Calculated properties

Compound & Symmetry & Functional & Remark & Maximum zone-center phonon frequency (no LO-TO splitting) [cm-1] \\
\hline
Al3Ga3InN7 & R3m & DFT (PBEsol) & without LO-TO splitting & 815 \\